DFT results

Ti4InAlN2 (space group P-6m2, no. 187) by r²SCAN -> colour CIELAB (L*) 77, colour CIELAB (a*) -3, colour CIELAB (b*) 1, colour CIELAB (C*) 3
Ca3Ag2Sn4 (space group C2/m, no. 12) by r²SCAN -> colour CIELAB (L*) 74, colour CIELAB (a*) -1, colour CIELAB (b*) -7, colour CIELAB (C*) 7
Mg2Al3B10 (space group P6/mmm, no. 191) by r²SCAN -> colour CIELAB (L*) 71, colour CIELAB (a*) -2, colour CIELAB (b*) -1, colour CIELAB (C*) 3
BaAu2As2 (space group C2/m) by r²SCAN -> colour CIELAB (L*) 75, colour CIELAB (a*) 0.00, colour CIELAB (b*) 2, colour CIELAB (C*) 2
Ti3MoAu (space group Cmcm) by r²SCAN -> colour CIELAB (L*) 83, colour CIELAB (a*) -1, colour CIELAB (b*) 2, colour CIELAB (C*) 2
La2Zn6In (space group P-3m1) by r²SCAN -> colour CIELAB (L*) 83, colour CIELAB (a*) 1, colour CIELAB (b*) 1, colour CIELAB (C*) 1
Y3Rh2In3 (space group P-62m, no. 189) by r²SCAN -> colour CIELAB (L*) 78, colour CIELAB (a*) 3, colour CIELAB (b*) 6, colour CIELAB (C*) 6
Ba2LaAl2Sb4 (space group C2/m, no. 12) by r²SCAN+rVV10 -> colour CIELAB (L*) 68, colour CIELAB (a*) 2, colour CIELAB (b*) -5, colour CIELAB (C*) 6